Crystal; Case; Theory; Remark; Result
fluorinated monoclinic HfO2(001) surface with 7.6 bridging F atoms per nm²; F atom (bonded to B) of intact adsorbed BF3, adsorbed at an areal density of 0.95/nm²; r2SCAN on r2SCAN+rVV10 geometries; "one of several forms of this termination; the surface is metastable, as it has a lower form"; "Bader effective charge of fluorine in the ground state -0.83 e; Bader charge of F with the core hole (hole charge included) 0.01 e; increase in the adsorbate's Bader electron population with the core hole (an overestimate of the charge transfer) 0.15"
low quartz (silicon dioxide); Cu_{i}-C_{O} associate, spin magnetic moments of 1 and 0 μB in charge states -2 and -3, respectively, metastable in charge state -3; DFT-r2SCAN; "one charge is never the lowest (negative U); an unsure charge correction; such energies were too low in their lab check"; "vertical photoionization energy for electron emission from charge state -3 1.90 eV; vertical emission energy for radiative hole capture at charge state -3 4.71 eV"